First-principles data

formula; symmetry; measured; functional; result
MoMgRa2O6; Fm-3m; -; r2SCAN; "mass per unit volume 7.98 g/cm3; ΔE vs. competing phases -29 meV per atom; E_coh per atom 5.51 eV/atom"
Cs20As4PoS15F8; Cm; -; r2SCAN; "mass per unit volume 3.57 g/cm3; ΔE vs. competing phases 68 meV per atom; E_coh per atom 3.23 eV/atom"
Sn2Ca8Te9; P-3m1; -; r2SCAN; "mass per unit volume 4.43 g/cm3; ΔE vs. competing phases 34 meV per atom; E_coh per atom 3.91 eV/atom"
Be2Zn2MgTe5; C2; -; r2SCAN; "mass per unit volume 4.99 g/cm3; ΔE vs. competing phases 25 meV per atom; E_coh per atom 2.96 eV/atom"
AlAg2; P4/nmm; AlAg2 (Mg type (hP2), P63/mmc): density 8.12 g/cm³; r2SCAN; "mass per unit volume 8.00 g/cm3; E_coh per atom 3.10 eV/atom; electronic DOS g(E_F) 0.323 per eV per atom"
IrAl; P213; IrAl (Pm-3m): density 13.709 g/cm³ (X-ray); r2SCAN; "mass per unit volume 13.00 g/cm3; ΔE vs. competing phases 173 meV per atom; E_coh per atom 6.22 eV/atom"
SnHg7P4Br6; P213; -; r²SCAN+rVV10; "mass per unit volume 7.17 g/cm3; ΔE vs. competing phases -33 meV per atom; E_coh per atom 2.18 eV/atom"
Ge2MoO6; C2/m; -; r²SCAN+rVV10; "mass per unit volume 6.31 g/cm3; ΔE vs. competing phases 33 meV per atom; E_coh per atom 5.42 eV/atom"